Simulation summary

Formula, Space group, Functional, Bulk modulus [GPa]
Ti2Nb4Ni5Ru, I4mm, PET-OMat-S (machine-learned potential), 178
RbInSe, Cmcm, PBEsol, 24
La3YSc4Sb4, I4mm, PBEsol, 69
Sc2CoRu2Ir, C2/m, PBEsol, 206
ordered CaHf0.5Zr0.5P2, P2/m, PBEsol, 88
ordered LiBaSb0.5As0.5, P-6m2, PET-OMat-S+D3(BJ) (machine-learned potential), 35
sodium metaantimonite, C2/c, PET-OMat-S (machine-learned potential), 33
ordered Sn0.2Ge0.8Se0.8Te0.2, R3m, SevenNet-l3i5 (machine-learned potential), 36